DFT results

According to rev-vdW-DF2, the (101) surface of Sr2Cu [I4/mcm] (7.7 Å film) has an E_vac − E_F of 2.5 eV.
According to HSE06, ScTiGe4(010) [Amm2, No. 38] (9.3 Å thick) has an E_vac − E_F of 4.2 eV.
At the r²SCAN level, TaNb2VN4(11-20) [P3m1, No. 156] (4.3 Å thick) shows an E_vac − E_F of 3.8 eV.
According to HISS, the (010) surface of Sc6ZnSe5 [C2/m] (5.7 Å film) has an E_vac − E_F of 3.0 eV.
According to PBEsol, half-Heusler TaCoSn(110) (6.2 Å thick) has an E_vac − E_F of 4.6 eV.
At the vdW-DF-C09 level, LiNbIrAl(110) [F-43m, No. 216] (10.8 Å thick) shows an E_vac − E_F of 3.4 eV.
At the HSE06 level, the (110) surface of Rh2PdZn3 [P4/mmm] (8.4 Å film) shows an E_vac − E_F of 4.7 eV.
At the HSE06 level, Zr3S(100) [I-4, No. 82] (10.7 Å thick) shows an E_vac − E_F of 3.3 eV.
According to HISS+SOC, PtB(11-20) [P-3m1, No. 164] (4.6 Å thick) (remark: doubtful) has an E_vac − E_F of 5.3 eV.
At the PBEsol level, the (100) surface of Sr2Ag2Ga [C2/c] (10.0 Å film) shows an E_vac − E_F of 2.5 eV.
At the BEEF-vdW level, Y2Ge3(001) [Immm, No. 71] (4.2 Å thick) shows an E_vac − E_F of 2.8 eV.
According to PBEsol, Ir2Ni(110) [I4/mmm, No. 139] (9.5 Å thick) has an E_vac − E_F of 5.5 eV.